We ran DD-PBE0 on HSE06 geometries on interstitial Ca in diamond cubic Si in Fd-3m (charge 0, spin 1, about C3v symmetry, nucleus: Si with 4 Si at 2.35 to 2.36 Å, 5.97 Å from the atom with the most spin, mean of 6 alike) (remark: probably depends on the cell's size; the isotropic part lacks core polarization) and found that its isotropic hyperfine interaction with the ²⁹Si nucleus is -10.3 MHz and its axial component b of the ²⁹Si hyperfine tensor (A∥ = a + 2b) is -0.21 MHz.

When a B-on-C substitution paired with a P-on-C substitution in 4H-silicon carbide in P63mc, hexagonal (4H polytype, charge +1, spin 1/2, on the quasi-cubic site of C and the quasi-cubic site of C, about C1 symmetry, nucleus: Si with 4 C at 1.88 to 1.90 Å, 4.76 Å from the atom with the most spin) is calculated with DD-PBE0 on HSE06 geometries (remark: the isotropic part lacks core polarization), the isotropic hyperfine interaction with the ²⁹Si nucleus is -5.57 MHz and the axial component b of the ²⁹Si hyperfine tensor (A∥ = a + 2b) is -3.03 MHz.